{"formula": "amorphous Si3N4 film surface with NH2 and NH site densities of 4.3 and 4.3 nm⁻², respectively", "case": "reaction Mo(CO)6 → MoC6O6(NH2)* (in which the surface's Si-N bond parts, with what it took from the surface in brackets) at a full inhibitor layer of octylphosphonic acid (bound by OctPO3H2 + NH2* → PC8H18O3* + NH3; 4.3 per nm²), less one molecule per cell,, 1.16 nm² periodic slab model", "xc": "rev-vdW-DF2//r²SCAN+rVV10", "remark": "not checked against measurements; from a constrained structure, not a true saddle; its edge-sharing tetrahedra may be unusually reactive; one patch of a glass that a learned potential made; the reference layer relaxed to a lower form; the slab has a lower form", "ETS relative to the separated reactants [eV]": 4.02, "activation barrier from the adsorbed state [eV]": 4.45, "ΔETS, inhibited minus uninhibited surface, each at its best site [eV]": 2.98}
{"formula": "amorphous SiO2 with 4.1 OH per nm²", "case": "reaction RuCpEt(CO)2 → Ru(C5H5)Et(CO)* + CO (RuCpEt(CO)2 = dicarbonyl(cyclopentadienyl)(ethyl)ruthenium) at a full inhibitor layer of bis(dimethylamino)dimethylsilane (bound by SiMe2(NMe2)2 + H* → SiC4H12N* + C2H7N; 2.1 per nm²), 1.45 nm² cell", "xc": "r²SCAN+rVV10", "remark": "not checked against measurements; from a constrained structure, not a true saddle; one patch of a glass that a learned potential made; the slab has a lower form", "ETS relative to the separated reactants [eV]": 2.08, "activation barrier from the adsorbed state [eV]": 2.86, "ΔETS, inhibited minus uninhibited surface, each at its best site [eV]": 0.74}
{"formula": "clean (111) surface of copper", "case": "reaction Ru(EtCp)(NC4H4) → C11H12NRu* + H* (by C-H scission; Ru(EtCp)(NC4H4) = (ethylcyclopentadienyl)(pyrrolyl)ruthenium) at a full inhibitor layer of aniline (bound by aniline → C6H6N* + ½ H2; 5.4 per nm²), less one molecule per cell,, 1.48 nm² periodic slab model", "xc": "rev-vdW-DF2//r²SCAN+rVV10", "remark": "not checked against measurements; the top may be a constrained point on the way into the layer", "ETS relative to the separated reactants [eV]": 2.02, "activation barrier from the adsorbed state [eV]": 2.55, "ΔETS, inhibited minus uninhibited surface, each at its best site [eV]": 1.49}
{"formula": "amorphous HfO2 film surface with an areal OH density of 6.7/nm²", "case": "reaction O-H* + Hf(NMe2)4 → O-Hf(NMe2)3* + HNMe2 (Hf(NMe2)4 = tetrakis(dimethylamido)hafnium) at a full inhibitor layer of butyltrihydroxysilane (bound by Si(nBu)(OH)3 + OH* → SiC4H11O3* + H2O; 4.2 per nm²), 1.19 nm² periodic slab model", "xc": "HSE06-D3(BJ)//r²SCAN+rVV10", "remark": "not checked against measurements; from a constrained structure, not a true saddle; one patch of a glass that a learned potential made; other bonds change too; the reference layer relaxed to a lower form", "ETS relative to the separated reactants [eV]": 5.23, "activation barrier from the adsorbed state [eV]": 5.97, "ΔETS, inhibited minus uninhibited surface, each at its best site [eV]": 7.29}
{"formula": "clean (110) surface of tungsten", "case": "reaction MoCl5 → MoCl4* + Cl* at a full inhibitor layer of butanethiol (bound by BuSH → C4H9S* + ½ H2; 6.1 per nm²), 1.48 nm² periodic slab model", "xc": "r²SCAN+rVV10", "remark": "not checked against measurements; the inhibitors move aside, over an unknown barrier; the top may be a constrained point on the way into the layer", "ETS relative to the separated reactants [eV]": 1.73, "ΔETS, inhibited minus uninhibited surface, each at its best site [eV]": 8.49}
{"formula": "clean (0001) surface of ruthenium", "case": "reaction Si(OH)(OtBu)3 → Si(OH)(OtBu)2* + OtBu* (Si(OH)(OtBu)3 = tris(tert-butoxy)(hydroxy)silane) at a full inhibitor layer of butanethiol (bound by BuSH → C4H9S* + ½ H2; 5.7 per nm²), less one molecule per cell,, 1.57 nm² periodic slab model", "xc": "rev-vdW-DF2//r²SCAN+rVV10", "remark": "not checked against measurements; from a constrained structure, not a true saddle", "ETS relative to the separated reactants [eV]": 6.88, "activation barrier from the adsorbed state [eV]": 7.54, "ΔETS, inhibited minus uninhibited surface, each at its best site [eV]": 7.79}
{"formula": "bare TiN(100) surface", "case": "reaction Mo(cht)(CO)3 → Mo(cht)(CO)2* + CO* (and then CO leaves to the gas; Mo(cht)(CO)3 = tricarbonyl(cycloheptatriene)molybdenum) at a full inhibitor layer of acetylacetone (enol) (bound by Hacac → C5H7O2* + ½ H2; 3.4 per nm²), less one molecule per cell,, 1.78 nm² periodic slab model", "xc": "r²SCAN+rVV10", "remark": "not checked against measurements; a spectator ligand has slipped on or left its metal", "ETS relative to the separated reactants [eV]": 0.38, "activation barrier from the adsorbed state [eV]": 1.21, "ΔETS, inhibited minus uninhibited surface, each at its best site [eV]": 1.44, "energy of the adsorbed products relative to the separated reactants [eV]": -0.10, "overall energy change of reaction from isolated reactants to isolated products [eV]": 0.84}
{"formula": "bare Mo(110)", "case": "reaction Hf(MeCp)2Me2 → Hf(MeCp)Me2* + MeCp* (Hf(MeCp)2Me2 = dimethylbis(methylcyclopentadienyl)hafnium), 1.12 nm² cell", "xc": "r²SCAN+rVV10", "remark": "this method missed its lab check on barriers; a higher saddle may lie on the way; crowded by its periodic images; the saddle covers only part of the step; the saddle may be that of another motion", "ETS relative to the separated reactants [eV]": -2.36, "largest on-path barrier, referenced to a local minimum along the path [eV]": 0.16}